DFT results

kesterite-type copper cadmium tin selenide by DFT-HSE06 → E$_{form}$ -0.5 eV per atom
Pd$_2$MgCaSi$_2$ [P-3m1] by DFT-r2SCAN → E$_{form}$ -0.7 eV per atom
Ge$_2$Pb$_3$ZnO$_6$ [P4mm] by SevenNet-0 (machine-learned potential) (remark: doubtful: it includes the strain energy of another functional's geometry) → E$_{form}$ -1.1 eV per atom
Li$_3$PTe$_2$S$_2$ [Pc] by DFT-PBEsol → E$_{form}$ -0.7 eV per atom
PdMoTiZr [P4mm] by DFT (LDA) (remark: doubtful: it includes the strain energy of another functional's geometry) → E$_{form}$ -0.4 eV per atom
ZrRu2Si3 [I4/mmm] by optPBE-vdW → E$_{form}$ -0.5 eV per atom
InBi$_3$S$_6$ [R-3m], R-3m atomic arrangement with 17% mixed pairs by PBEsol+D3(BJ) (remark: doubtful: it includes the strain energy of another functional's geometry) → E$_{form}$ -0.6 eV per atom
Mg$_3$SnO$_4$ [R-3m] by DFT-PBEsol → E$_{form}$ -2.2 eV per atom
Ge$_2$H$_6$O$_2$S [Cmcm] by rVV10 → E$_{form}$ -0.2 eV per atom
BaAl4Se7 [C2/c] by DFT-r2SCAN → E$_{form}$ -1.3 eV per atom
RuNaS$_3$ [R-3] by DFT-PBEsol → E$_{form}$ -0.5 eV per atom
HgCuCs$_4$As$_2$ [C2/m] by DFT-HSE06 (remark: doubtful: it includes the strain energy of another functional's geometry) → E$_{form}$ -0.3 eV per atom
Mg$_2$Ca$_2$SiGe [Pmc2$_1$] by r2SCAN+D3(BJ) → E$_{form}$ -0.6 eV per atom
Mo$_2$W$_5$Nb [P4$_2$/mmc] by DFT-r2SCAN → E$_{form}$ 0.0 eV per atom
Au$_2$Nb$_3$Ti$_3$ [R32] by DFT (LDA) (remark: doubtful: it includes the strain energy of another functional's geometry) → E$_{form}$ -0.3 eV per atom
Ba$_3$GeTe$_4$ [P4/mmm] by DFT-HSE06 → E$_{form}$ -1.4 eV per atom
fluorite-type bismuth dioxide by MACE-MPA-0 (machine-learned potential) → E$_{form}$ -1.1 eV per atom
AgCu8 [C2/m] by MACE-MPA-0 (machine-learned potential) → E$_{form}$ 0.0 eV per atom
Sn$_2$Al$_2$BaO$_8$ [P-3] by DFT-r2SCAN → E$_{form}$ -2.5 eV per atom
ZrHf$_2$Se$_4$Te$_2$ [Cm] by r2SCAN+D3(BJ) → E$_{form}$ -1.4 eV per atom
Cu$_2$Mo$_5$ [C2/m] by BEEF-vdW (remark: doubtful: it includes the strain energy of another functional's geometry) → E$_{form}$ 0.3 eV per atom
CrCs$_2$F$_5$ [P4/mmm] by DFT-HSE06 (remark: doubtful: it includes the strain energy of another functional's geometry) → E$_{form}$ -3.0 eV per atom
Y2AuPd3 [P4mm] by DFT-HSE06 → E$_{form}$ -1.0 eV per atom
NiRhTa$_4$ [I422] by SOGGA11 → E$_{form}$ -0.3 eV per atom
Bi$_2$CdBa$_2$ [Cmc2$_1$] by SOGGA11 (remark: doubtful: it includes the strain energy of another functional's geometry) → E$_{form}$ -0.9 eV per atom
Ti$_6$C$_5$O [C2/m] by mBEEF (remark: doubtful: it includes the strain energy of another functional's geometry) → E$_{form}$ -1.3 eV per atom
WMg$_2$O$_5$ [Cmcm] by WC (remark: doubtful: it includes the strain energy of another functional's geometry) → E$_{form}$ -2.5 eV per atom
C15 Co$_2$Ti [Fd-3m] by SCAN (remark: doubtful: it includes the strain energy of another functional's geometry) → E$_{form}$ -0.2 eV per atom
Au$_5$HfY$_4$ [P4/mmm] by DFT-r2SCAN → E$_{form}$ -0.8 eV per atom
La4AuAg2In [R-3m] by DFT-HSE06 (remark: doubtful: it includes the strain energy of another functional's geometry) → E$_{form}$ -0.5 eV per atom
Cd3HgS3Se [P4/mmm] by LAK → E$_{form}$ -0.5 eV per atom
CoHf$_6$Te$_2$ [P-62m] by DFT-r2SCAN → E$_{form}$ -0.5 eV per atom